Computed values

## Cd$_2$ZnTe$_3$ (#6)
HSE06 hybrid DFT results
theoretical widest DOS gap near the Fermi level E$_F$: 1.631 eV
theoretical gap between the highest occupied and lowest unoccupied levels: 1.631 eV

## K3NiO2 (P42/mnm), neutral K vacancy (12-fold site), 24-atom cell
HSE06 hybrid DFT results
remark: doubtful
theoretical widest DOS gap near the Fermi level E$_F$: 1.289 eV